{"formula": "amorphous In-Ga-Zn oxide (In:Ga:Zn = 5:1:6)", "case": "O atom (bonded to 2 In and 1 Ga; 2.72 Å from the defect) at interstitial H (charge -1; as H on metal; nearest metals Zn at 1.9 Å, In at 2.0 Å, In at 2.2 Å, Zn at 3.2 Å and Ga at 3.3 Å)", "xc": "LAK on r2SCAN geometries", "remark": "such values missed their lab check; a learned potential made the glass; usually not the lowest form at this charge", "¹⁷O QCC (C_Q) [MHz]": 4.80}